GaN, nearest-neighbor B_Ga–V_Ga pair, charge -2, spin 1/2, about C1 symmetry, nucleus: N with 1 B at 1.60 Å and 2 Ga at 1.99 to 2.00 Å, with the most spin by HSE06 => smallest-magnitude principal value of the ¹⁴N hyperfine tensor -1.60 MHz, principal component of A(¹⁴N) with the second-largest magnitude -2.65 MHz, principal ¹⁴N hyperfine coupling constant of largest magnitude 117 MHz, core-polarization contribution to the ¹⁴N isotropic hyperfine coupling constant -40.7 MHz